Formula  Method  Stiffness coefficient c$_{44}$ [GPa]  Stiffness coefficient c$_{55}$ [GPa]  Stiffness coefficient c$_{66}$ [GPa]
alpha-zirconium(IV) sulfate  r2SCAN  35.0  55.8  34.6